Formula; Case; Functional; Remark; Result
amorphous SiO2 with a surface OH density of 4.1 nm⁻²; etch step (*O)3SiF + HCl(g) + H2O(g) → (*O)2SiClF + *OH + H2O(g) (HCl breaking the Si-O back bond, with H2O as the proton's relay), 1.45 nm² slab cell, reaction at the Si with starting bonds of 1.58 Å to F and 1.60, 1.61 and 1.63 Å to O, of which the 1.63 Å one is cleaved; RPBE//r2SCAN+rVV10; "r2SCAN+rVV10 missed its lab check on barriers; a lower path may exist; one patch of a glass that a learned potential made; one site of one small amorphous model; the reference surface relaxed to a lower form; the surface is metastable, as it has a lower form"; "E(TS) − E(adsorbed reactants) 1.21 eV; ΔETS vs. isolated reactants 1.07 eV"
β-Si3N4(0001) with a NH2 coverage of 6.0 nm⁻² and a NH coverage of 6.0 nm⁻²; etch step (*N)2(*NH)SiF + HF(g) + HF(g) → (*N)(*NH)SiF2 + *NH + HF(g) (HF breaking the Si-N back bond (to *N), with a second HF as the proton's relay), surface area of 1.50 nm² per cell; r2SCAN+rVV10; "this method missed its lab check on barriers; a barrierless path may exist; a higher saddle may lie on the way; the saddle covers only part of the step"; "forward activation barrier starting from the adsorbed reactant 1.59 eV; ΔETS (relative to the separated reactants) -0.12 eV; reverse activation energy from the adsorbed products 0.23 eV"
Ge(100)-(2×1):F with one F per dimer atom; etch step (*Ge)2(*GeF)GeF + Cl2(g) → (*Ge)2GeClF + *GeClF (Cl2 breaking the Ge-Ge dimer bond), simulation cell of 1.28 nm²; RPBE//r2SCAN+rVV10; "r2SCAN+rVV10 missed its lab check on barriers; a lower path may exist; a state is metallic, and so sensitive to the k-mesh"; "E(TS) − E(adsorbed reactants) 1.02 eV; ΔETS vs. isolated reactants 1.16 eV; activation energy of the reverse reaction 3.51 eV; overall activation barrier ΔE‡ (largest uphill difference between any state and a subsequent one) 1.16 eV"
Si(110), with one H on each top Si atom; "etch step F2(g) → F (on the site's neighbour Si) + F (on the site's own Si), with the surface's Si-Si parted (the first reaction of F2 near the Si-Si back bond of (*Si)(*SiH)SiF2; once the site has reacted with 1 HF), 1.25 nm² cell"; HSE06-D3(BJ)//r2SCAN+rVV10; "r2SCAN+rVV10 missed its lab check on barriers; another bond may react more easily; its electronic state is in doubt; the saddle may be that of another motion"; "E(TS) − E(adsorbed reactants) 0.00 eV; ΔETS vs. isolated reactants -0.04 eV; activation energy of the reverse reaction 7.30 eV; overall activation barrier ΔE‡ (largest uphill difference between any state and a subsequent one) 0.00 eV"
GaN(0001) with θ(OH) = 0.75 and θ(H2O) = 0.25 per top-layer Ga atom; "reaction O-H* + Si2Cl6 → O-Si(SiCl3)Cl2* + HCl (first ligand exchange; SiCl3 = trichlorosilyl), A = 1.05 nm² per surface cell"; HSE06-D3(BJ)//r2SCAN+rVV10; "r2SCAN+rVV10 missed its lab check on barriers; a more strongly bound state lies off this path; other bonds change too; the polar slab has an unscreened field"; surface reaction barrier from the adsorbed reactant, E_act 0.75 eV
GaAs(001)-c(4×4)α, otherwise clean; reaction CH3* + H* → CH4(g) (recombinative desorption) at the two atoms of one dimer (Ga-CH3 and As-H), for the centre dimer of a block in a cell of 1.28 nm²; RPBE//r2SCAN+rVV10; "r2SCAN+rVV10 missed its lab check on barriers; the surface rearranged as it relaxed"; "activation energy barrier (Ea) 1.43 eV; reverse activation energy from the adsorbed products 2.03 eV"